Calculated properties

formula  symmetry  system  functional  remark  result
ZrSi₂  #63  chemical (antisite) disorder, LRO parameter 0.89, ordered = 1, random = 0, no phonons, orientation-averaged  PBEsol + Kubo-Greenwood  not checked against measurements  ρ_0 149 uOhm cm
clean Ru(0001) surface  -  reaction HfCpCl3 → C5H4Cl3Hf* + H* (by C-H scission; HfCpCl3 = trichloro(cyclopentadienyl)hafnium), 1.01 nm² surface unit cell, gas-phase pressure of 10 Pa  transition-state theory on r²SCAN+rVV10  this method missed its lab check on sticking probabilities; assumes that the H is carried off; the adsorbed molecule has a nearly broken bond  log10 of the net turnover frequency in s⁻¹ at 150 °C, neglecting competing reactions 1.5; log10 of the net turnover frequency in s⁻¹ at 250 °C, neglecting competing reactions 3.6; log10 of the net turnover frequency in s⁻¹ at 350 °C, neglecting competing reactions 4.0; log10 of the net turnover frequency in s⁻¹ at 450 °C, neglecting competing reactions 4.0
single Nb atom on freestanding pristine monolayer PtSe₂ in the 1T phase  -  -  HSE06+rVV10 on r²SCAN+rVV10 geometries  the same calculation in r2SCAN+rVV10 missed its lab check  E_b at the lowest-energy site, relative to the free atom (positive = bound) 5.85 eV
C  Fd-3m  interstitial Fe, neutral, 2 unpaired electrons  HSE  from a small supercell, whose images affect the defect strongly  distance from Fe to each of its 5th through 7th closest C neighbors 1.84 angstrom; k_stretch(Fe–C) for the 5th–7th nearest C 18.1 eV/Å²; distance from Fe to each of its 8th through 10th closest C neighbors 2.00 angstrom; k_stretch(Fe–C) for the 8th–10th nearest C 10.1 eV/Å²
H₂O + SiH₂(OH)(OSiH₃) → SiH₂(OH)₂ + SiH₃(OH) (in water)  -  1 molar in pure water, molecules treated as undissociated, explicit solvent omitted  ωB97M-V/C-PCM//B3LYP-D4  checked against only a few measurements  Gibbs free energy change for the reaction at 25 °C 5.8 kJ mol⁻¹
diamond cubic Si  Fd-3m  Mn on Si's site, with the pure elements as reservoirs  r²SCAN with HSE06 band edges  not checked against measurements  E_form (E_F at midgap) 1.95 eV; thermodynamically stable charge state at E_F = E_VBM + E_g/2 0.00 e
the gas-phase dissociation MoO2HCl → Mo(O)HCl + O  -  -  B2GP-PLYP-D3(BJ)//ωB97X-D3(BJ)  not checked against measurements  bond dissociation energy (BDE) at 0 K 6.60 eV
gas-phase dissociative electron attachment e⁻ + SiMeCl2 → SiCl2 + CH3⁻  -  -  CCSD(T)//ωB97X-D3(BJ)  not checked against measurements  thermochemical threshold at 0 K 1.94 eV
low-cristobalite SiO₂ (101) facet terminated by single silanols at 4.9/nm²  -  C atom (in C12H14Hf; bonded to 3 C and Hf; one of 2 alike) of the adsorbed product of the step O-Hf(MeCp)2(OMe)* + H → O-Hf(MeCp)2* + MeOH (earlier: Hf(MeCp)2Me(OMe) binds at O-H and loses Me as CH4), adsorbed at an areal density of 0.61/nm²  HSE06 ΔSCF on r²SCAN+rVV10 geometries  its lab check passed, but had no case like this; the product may have lower forms  C 1s BE (vs. E_vac of the adsorbate-free surface, one-point calibration to experiment) 290.10 eV
beta-Si₃N₄  #176  Ga substitutional on Si, charge-state-specific ground-state geometry  r²SCAN  not checked against measurements  relaxation volume of the defect with charge 0 6.6 Å^3
amorphous In-Zn-O with In:Zn = 1:1  -  O atom (bonded to 4 Zn; 2.47 Å from the defect) at interstitial H (charge -1; as H on metal; nearest metals In at 1.8 Å, Zn at 2.3 Å, Zn at 2.7 Å, Zn at 2.9 Å and Zn at 3.0 Å)  r²SCAN  such values missed their lab check; a learned potential made the glass; usually not the lowest form at this charge; includes a lasting rearrangement of the glass  ¹⁷O NMR quadrupolar coupling parameter C_Q -3.08 MHz; η_Q 0.55
HfNCl₂* → HfNCl* + Cl* on Hf/N-terminated HfN(100)  -  -  harmonic transition-state theory on rev-vdW-DF2  this method missed its lab check on barriers; the program warned about an electronic state  log₁₀ of the forward rate constant k_f (s⁻¹) at 200 °C 2.1; log₁₀ of the forward rate constant k_f (s⁻¹) at 300 °C 4.0; log₁₀ of the forward rate constant k_f (s⁻¹) at 400 °C 5.4; log₁₀(k_−1/s⁻¹), reverse step, per site with θ = 1 for each reacting adsorbate, T = 300 °C 7.4
HfO₂/nitrided SiO₂/Si(001)  -  Si atom (bonded to 1 O at 1.72 Å and 2 Si at 2.44 Å; 0.0 Å from the defect's centre; at the Si/SiO2 interface at the channel's upper face) at a Si dangling bond (backed by two Si and one O) (charge -1; at the Si/SiO2 interface at the channel's upper face) in a stack  r²SCAN ΔSCF on HSE06 geometries  atoms' shifts narrowly missed their lab check; one small model of the interface; the frozen core made Si's shifts 12% too large in test molecules  Si 2p BE shift vs. the same atom without the defect -1.58 eV
NiAl  #221  Al-rich by 0.2 at.%  PBEsol + transition-state theory with r²SCAN vibrations  the same calculation in r2SCAN missed its lab check on diffusion in compounds; a lower path may exist  diffusion activation energy Q at 300 °C for net transport of entire formula units (not tracer diffusion) 3.31 eV; log10 D of whole formula units (D in cm²/s, net transport, not tracer) at 100 °C -45.5; log10 D of whole formula units (D in cm²/s, net transport, not tracer) at 300 °C -30.4; log10 D of whole formula units (D in cm²/s, net transport, not tracer) at 400 °C -26.0
intermediate IM2 in the attack of HBr on GaCl₂(H₂O)-PH₂ (a molecular model of GaP) leading to Ga–P cleavage in water  -  3 further explicit waters, etchant at 1 mol/L, its parts already together, a path on which the metal first binds the new group; at this point: with the bond whole and a new group other than water on the metal  B3LYP-D4/C-PCM  -  gallium–phosphorus separation along the bond to the leaving group 2.588 angstrom; new Ga–Br bond length 2.410 angstrom; bond angle between the newly attached and departing groups 89 °
3C-SiC  #216  Ni substitutional on Si, charge state -1, 3 unpaired electrons, free-carrier scattering neglected, defect concentration 1 × 10²⁰ cm⁻³  r²SCAN + T-matrix and Boltzmann transport  this method missed its lab check on dopants that give free carriers; leaves out scattering by the defect's spin or reorientation  average inverse relaxation time for phonon-defect scattering at 2 THz (mass term only) 0.085 ns⁻¹; average inverse relaxation time for phonon-defect scattering at 3 THz (mass term only) 0.52 ns⁻¹; average inverse relaxation time for phonon-defect scattering at 4 THz (mass term only) 2.2 ns⁻¹; average inverse relaxation time for phonon-defect scattering at 6 THz (mass term only) 29 ns⁻¹; average inverse relaxation time for phonon-defect scattering at 8 THz (mass term only) 110 ns⁻¹; average inverse relaxation time for phonon-defect scattering at 12 THz (mass term only) 43 ns⁻¹
the gas-phase ion-pair formation e⁻ + WHCl2 → WHCl⁺ + Cl⁻ + e⁻  -  -  CCSD(T)//ωB97X-D3(BJ)  not checked against measurements  thermochemical threshold at 0 K 9.13 eV
reaction Mo(N(CH3)2)(NH3)* → Mo(N(CH3)2)(NH2)* + H* on Mo/N-terminated β-Mo2N(001)  -  -  optB88-vdW//rev-vdW-DF2  the same calculation in rev-vdW-DF2 missed its lab check  activation barrier relative to the adsorbed reactant 0.66 eV
a free-standing (011) film of 5 cation layers cut from polar orthorhombic (Pmn21) HfO2  -  indexed on a 3.4 × 5.1 × 3.8 Å cell, with 4 H2O taken up on each face per 43 Å² cell, faces named by its polarization as cut  one-shot HSE06 on r²SCAN+rVV10 orbitals and geometries  not checked against measurements  energy of the parent bulk crystal relative to the bulk monoclinic (P21/c) phase 136.2 meV per cation
the gas-phase dissociative electron attachment e⁻ + As(SiH3)3 → As(SiH3)2 + SiH3⁻  -  -  ωB97M-V//ωB97X-D3(BJ)  not checked against measurements  thermochemical threshold at 0 K 1.44 eV
zinc blende InAs  #216  F substitutional on As, q = +2, F displaced from the lattice site after relaxation  r²SCAN  -  F off-site displacement Δr 0.82 angstrom
4H-SiC (space group P6₃mc) in which In replaces 2.78% of the C atoms (1.3×10²¹ cm⁻³)  -  periodically repeated neutral dopants, h site coordinated by 4 Si, r2SCAN lattice constants of the pristine host, site symmetry 3m, no SOC  HSE06 on r²SCAN geometries  not checked against measurements; another form is close in energy, and other methods may prefer it  calculated mean energy of the lowest majority-spin impurity band in the gap (above the valence band edge) 0.96 eV; calculated bottom of the lowest majority-spin impurity band in the gap (above the valence band edge) 0.87 eV; calculated top of the lowest majority-spin impurity band in the gap (above the valence band edge) 1.23 eV; electron occupancy of the lowest spin-up (majority) impurity band in the gap 100 %; share on In of the lowest majority-spin impurity band in the gap 34 %; share on In's neighbors of the lowest majority-spin impurity band in the gap 28 %
Pt₇Cu  #225  r²SCAN geometry  HSE  -  resistivity–mean free path product, constant-λ approximation 5.58 ×10⁻¹⁶ Ω m²
an O vacancy near the interface of amorphous HfO2 on amorphous Al2O3  -  0.5 Å into the amorphous Al2O3 from interface 2, at a site bonded to 2 Al + 1 Hf  HSE  one site in one model; this method missed its lab check  one third of the trace of the 177Hf hyperfine tensor A, atom with the most spin, charge state -1 -10.0 MHz